{"compound": "the reaction MoHO2I* + H* → MoO2I* + H2* on Mo(110)", "method": "harmonic transition-state theory on rev-vdW-DF2", "remark": "this method missed its lab check on barriers; a bond is so stretched that an adsorbate may be little more than its pieces; only an estimate, as no saddle converged", "log10 of the backward rate constant in s⁻¹ (300 °C, per site at unit coverages)": 9.4}
{"compound": "monoclinic HfO2", "space_group": "P21/c", "system": "N on O's site next to N on O's site, charge +1, spin 1/2, on the O site with 3 Hf at a mean 2.08 Å and the O site with 3 Hf at a mean 2.08 Å, about C1 symmetry, nucleus: N with 1 N at 1.36 Å and 2 Hf at 2.10 to 2.19 Å, part of the defect and with the most spin", "method": "DD-PBE0 on HSE06 geometries", "isotropic ¹⁴N hyperfine coupling a [MHz]": 24.1, "axial ¹⁴N hyperfine coupling b (A∥ = a + 2b) [MHz]": 30.2, "quadrupole coupling eQVzz/h of ¹⁴N [MHz]": -4.49, "net spin on the atom (in its Voronoi cell) [electrons]": 0.600}